compound & functional & remark & result \\
\hline
R$\bar{3}$m PtCoO$_2$(0001) contact to P$\bar{3}$m1 HfSe$_2$(0001) & r²SCAN+rVV10 with HSE06 band edges & this method failed a lab check: a barrier's change between two metals on one substrate & Schottky barrier Φ$_n$ 0.20 eV; Schottky barrier Φ$_p$ 0.80 eV \\
I4/mcm Zr2Ni(101) on P3121 Te(10-10) & r²SCAN+rVV10 with HSE06 band edges & this method failed a lab check: a barrier's change between two metals on one substrate & Schottky barrier Φ$_n$ 0.23 eV; Schottky barrier Φ$_p$ 0.18 eV \\
Pd(111) on CaO(001) (rock salt structure) & r²SCAN+rVV10 & - & interfacial distance 2.54 Å \\
Tl(0001)/C54-structured TiSi$_2$(001) & r²SCAN+rVV10 & - & work of separation 1.22 J/m2; adhesion energy W$_{ad}$ (capped at twice the metal's surface energy) 0.94 J/m2; wetting angle θ 0 deg; interfacial distance 2.69 Å \\
Imma BaAg2(112) on Fm-3m HfO2(111) & r²SCAN+rVV10 & this method failed a lab check: work of separation & work of separation 0.74 J/m2 \\
film of P$\bar{6}$m2 WN(0001) on P2$_1$3 PdGa(100) & r²SCAN+rVV10 & - & work of separation 3.89 J/m2; shortest interfacial contact distance 2.53 Å; work function of WN minus that of PdGa 0.73 eV \\
F$\bar{4}$3m CuBr(100)/P$\bar{4}$m2 InGaAs$_2$(001) [zincblende (100)] heterostructure, coincidence cell 3 & r²SCAN+rVV10 with dielectric-dependent hybrid r²SCAN band edges & not checked against measurements & hole barrier from CuBr into InGaAs$_2$ -0.34 eV; electron barrier from InGaAs$_2$ into CuBr 1.75 eV \\
InAs(001) contacted by ZrNi$_2$Ga & r²SCAN with HSE06 band edges & this method failed its lab check & Schottky barrier Φ$_n$ -0.60 eV; Schottky barrier Φ$_p$ 0.84 eV \\
film of Fm$\bar{3}$m Co$_2$FeGa(110) on Pnma Bi$_2$S$_3$(100) & r²SCAN+rVV10 & this method failed a lab check: work of separation & work of separation 1.78 J/m2 \\
junction between Hg$_x$Mg$_{1-x}$Te (x = 0.375) and Hg$_x$Mg$_{1-x}$Te (x = 0.625) grown on Cd$_{0.5625}$Mg$_{0.4375}$Te(001) & HSE06 + spin-orbit coupling & - & electron barrier from Hg$_{0.375}$Mg$_{0.625}$Te into Hg$_{0.625}$Mg$_{0.375}$Te -0.395 eV; hole barrier from Hg$_{0.375}$Mg$_{0.625}$Te into Hg$_{0.625}$Mg$_{0.375}$Te -0.268 eV; theoretical bandgap of Hg$_{0.375}$Mg$_{0.625}$Te 1.446 eV; theoretical bandgap of Hg$_{0.625}$Mg$_{0.375}$Te 0.783 eV \\
crystalline Ni on amorphous HfO$_2$, interfacial oxygen 2 nm⁻² & r²SCAN & a learned potential made the glass; this method failed its lab check & effective work function 5.060 eV \\
Cr(110)/AlN(10$\bar{1}$0) & r²SCAN+rVV10 with HSE06 band edges & - & Schottky barrier Φ$_n$ 2.91 eV \\